First-principles data

formula	symmetry	case	functional	remark	result	measured
MnBeTe$_{2}$	#8	-	LDA	not the ground state; doubtful: it includes the strain energy of another functional's geometry	energy of mixing from BeTe and MnTe in the F-43m structure 8.160 meV/atom	-
Zn2PSb3	Cmc21	-	SG4	doubtful: it includes the strain energy of another functional's geometry	energy of formation 0.16 eV per atom	-
Nb$_{3}$PdS$_{6}$	#148	(11-20) facet, 11.6 Å film	PBEsol	-	calculated band gap 0.00 eV	-
In$_{4}$Al$_{3}$As$_{7}$	#44	substitutional sulfur impurity at the arsenic site (S$_\text{As}$) (next to 3 Al and 1 In), 1 in 14	HSE06	-	substitution energy 0.54 eV	-
BaMn$_{2}$C$_{2}$	#139	(100) facet, 8.9 Å film	PBEsol	-	mean distance to the nearest neighbour 2.143 Å; distance between the film's outermost nuclei 7.655 Å; shortest distance between two atoms 1.857 Å	-
Ca$_{4}$IrCu	#15	(001) facet, 8.0 Å film	PBEsol	-	density of states within about 0.2 eV of the Fermi level 0.769 states/eV per atom	-
YRh$_{5}$SnP$_{2}$	#123	substitutional gallium impurity at the tin site (Ga$_\text{Sn}$), 1 in 4	rev-vdW-DF2	doubtful: it includes the strain energy of another functional's geometry	substitution energy -0.43 eV	-
Y$_{3}$Pt$_{2}$Ni	#123	substitutional copper impurity at the nickel site (Cu$_\text{Ni}$), 11.1% Cu	optPBE-vdW	doubtful: the k-mesh, or the interpolation on it, may be too coarse	density of states within about 0.4 eV of the Fermi level 0.611 states/eV per atom	-
AgIBr2	C2/m	(100) surface, 11.0 Å film	LDA	-	electron affinity 5.45 eV	-
NiAs-type aluminum monophosphide	-	substitutional gold impurity at the aluminum site (Au$_\text{Al}$), 1 in 18	HSE06	-	density of states within about 0.4 eV of the Fermi level 0.157 states/eV per atom	-
HfCu2	P6/mmm	Au substituting for Cu, 1 in 24	r²SCAN	-	density of states within about 0.4 eV of the Fermi level 0.513 states/eV per atom	-
antifluorite dilithium sulfide	#225	-	r²SCAN	-	lattice constant a 5.683 Å	a = 5.71 Å (fluorite, X-ray diffraction)
LuLaO$_{2}$	#166	(11-20) facet, 8.4 Å film	r²SCAN+D4	-	surface energy 1.64 J/m²	-
trigonal barium silicide	-	substitutional tungsten impurity at the barium site (W$_\text{Ba}$), 1 in 9	r²SCAN+SOC	-	density of states within about 0.4 eV of the Fermi level 0.443 states/eV per atom	-
Y$_{2}$Ir$_{4}$Ge$_{3}$Si	#115	-	LDA	-	density of states within about 0.4 eV of the Fermi level 0.489 states/eV per atom	-
PdNi$_{2}$P	#63	(001) facet, 9.7 Å film	r²SCAN	-	density of states within about 0.2 eV of the Fermi level 0.548 states/eV per atom	-